Within PBEsol on HSE06 geometries, Mg incorporated on the Ga sublattice complexed with Al incorporated on the Ga sublattice in β-gallium(III) oxide (charge +1, spin 1, on the Ga site with 6 O at a mean 2.00 Å and the Ga site with 6 O at a mean 2.00 Å, about C1 symmetry, nucleus: Ga with 6 O at 1.93 to 2.11 Å, 2.11 Å from the atom with the most spin) is found to have a ⁶⁹Ga quadrupolar coupling constant C_Q of 14.6 MHz and a Voronoi atomic spin population ρ of -0.005 electrons.
Within PBEsol on HSE06 geometries, the Mo interstitial in wurtzite gallium(III) nitride (charge +1, spin 1/2, about C3v symmetry, nucleus: Ga with 4 N at 1.92 to 2.00 Å and 1 Mo at 2.69 Å, 2.69 Å from the atom with the most spin, mean of 3 alike) (remark: the sign means little, as η is near 1) is found to have a ⁶⁹Ga quadrupolar coupling constant C_Q of -15.1 MHz.